- Sc₆SnGe₂S₃ in C2/m, #12: DFT (r2SCAN) imaginary part of the interband dielectric function at 0.5 eV 29, imaginary part of the interband dielectric function at 0.75 eV 20, imaginary part of the interband dielectric function at 1 eV 16, imaginary part of the interband dielectric function at 1.25 eV 15, imaginary part of the interband dielectric function at 1.5 eV 16, imaginary part of the interband dielectric function at 2 eV 15
- Sn₅TeSe₄ in C2/m, #12: r2SCAN+rVV10 imaginary part of the interband dielectric function at 0.5 eV 16, imaginary part of the interband dielectric function at 0.75 eV 18, imaginary part of the interband dielectric function at 1 eV 24, imaginary part of the interband dielectric function at 1.25 eV 30, imaginary part of the interband dielectric function at 1.5 eV 38, imaginary part of the interband dielectric function at 2 eV 46
- La2Mg3Pt2Al in Cm: DFT (r2SCAN) imaginary part of the interband dielectric function at 0.5 eV 74, imaginary part of the interband dielectric function at 0.75 eV 44, imaginary part of the interband dielectric function at 1 eV 29, imaginary part of the interband dielectric function at 1.25 eV 24, imaginary part of the interband dielectric function at 1.5 eV 22, imaginary part of the interband dielectric function at 2 eV 21
- AlCr₂Se₄ in Fd3̄m, #227: DFT (r2SCAN) imaginary part of the interband dielectric function at 0.5 eV 24, imaginary part of the interband dielectric function at 0.75 eV 9.0, imaginary part of the interband dielectric function at 1 eV 2.2, imaginary part of the interband dielectric function at 1.25 eV 0.40, imaginary part of the interband dielectric function at 1.5 eV 1.9, imaginary part of the interband dielectric function at 2 eV 3.9
- YSc₄O in Cmcm, #63: DFT (r2SCAN) imaginary part of the interband dielectric function at 3 eV 8.3, imaginary part of the interband dielectric function at 5 eV 5.7
- Y2GeSi2 in Immm: DFT (r2SCAN) imaginary part of the interband dielectric function at 3 eV 14, imaginary part of the interband dielectric function at 5 eV 11
- CoNiPd₂ in P4/mmm, #123: DFT (r2SCAN) imaginary part of the interband dielectric function at 3 eV 11, imaginary part of the interband dielectric function at 5 eV 4.7
- TiCr in P6₃/mmc, #194: DFT (r2SCAN) imaginary part of the interband dielectric function at 3 eV 21, imaginary part of the interband dielectric function at 5 eV 8.5